First-principles data

When the recoil ejection of O from the surface of bare α-quartz SiO2(0001), closed by siloxane bridges (kick 50° from the outward normal at a random open azimuth to the O atom, which has 2 O-Si bonds to the surface and is outermost, 1.44 nm² cell at 0 K, one trajectory after a recoil of 12.07 eV) is calculated with r2SCAN molecular dynamics, the local moment μ_O (within atomic spheres, t = 6.94 fs) is 0.00 μ_B, the local moment μ_O (within atomic spheres, t = 17.83 fs) is 0.10 μ_B, the local moment μ_O (within atomic spheres, t = 35.72 fs) is 1.35 μ_B, the local moment μ_O (within atomic spheres, t = 53.55 fs) is 1.50 μ_B and the local moment μ_O (within atomic spheres, t = 71.55 fs) is 1.57 μ_B.

When the recoil ejection of O from the surface of initially bare TiN(100), then modified (N replaced by O: 2.8 per nm²) (one trajectory with 9.485 eV imparted along the outward normal to O lying 0.14 Å below the uppermost atom and held to the surface by 5 O-Ti bonds, 0.71 nm² surface cell at 0 K) is calculated with r2SCAN molecular dynamics, the local moment μ_O (within atomic spheres, t = 5.09 fs) is 0.00 μ_B, the local moment μ_O (within atomic spheres, t = 10.43 fs) is 0.00 μ_B, the local moment μ_O (within atomic spheres, t = 15.27 fs) is 0.00 μ_B, the local moment μ_O (within atomic spheres, t = 21.95 fs) is 0.00 μ_B, the local moment μ_O (within atomic spheres, t = 30.11 fs) is 0.80 μ_B and the local moment μ_O (within atomic spheres, t = 38.32 fs) is 0.96 μ_B.